Simulation summary

clean β-Si3N4(0001) slab, surface Si atom (bonded to 3 N, and to C of the adsorbate; 0.1 Å below the adsorbate-free surface's top heavy atom) beside reacted C2H6 (split into C2H5 (on Si) and H (on N)), adsorption density 0.67 nm⁻² by r2SCAN+rVV10 (remark: the surface is metastable, as it has a lower form; other products may be lower) -> shortest bond length Si-N 1.63 Å, longest bond length Si-N 1.89 Å, bond length Si-C (to the adsorbate) 1.87 Å